{"compound": "ordered Nb0.5Ta0.5Al3", "space_group": "P4/mmm, No. 123", "method": "HSE06", "remark": "doubtful: the average over energy may be far from the value at the Fermi level itself, and can even change the other way", "mean density of states in a window of roughly ±0.2 eV centred on EF [states/eV per atom]": 0.084}